barium hafnium zirconium nitride (Ba2HfZrN4) [I-4]
functional: LDA
remark: doubtful: it includes the strain energy of another functional's geometry
enthalpy of mixing ΔH_mix from the I-42d end members BaZrN2 and BaHfN2: 0.478 meV per atom